DSH+SOC gives Na2LiSbS4 (P-42m) a calculated band gap E_g of 6.1 eV.

r2SCAN predicts that ScZrAl (I4mm) has a calculated band gap E_g of 0.0 eV.

HISS gives Zr2TaSe4Te2 (C2/m) a calculated band gap E_g of 0.0 eV.

PBEsol+D3(BJ) predicts that Ga2AlP2Sb (Imm2) has a calculated band gap E_g of 0.7 eV.